Compound  Case  Theory  Remark  ⁷¹Ga quadrupolar coupling constant C_Q [MHz]
low-density amorphous structure of InGaZnO4 at 5.24 grams per cubic centimetre  Ga atom (bonded to 4 O at 1.80 to 1.91 Å), melt-quench model no. 5, without defects  LAK on r2SCAN geometries  such values missed their lab check; a learned potential made the glass  18.2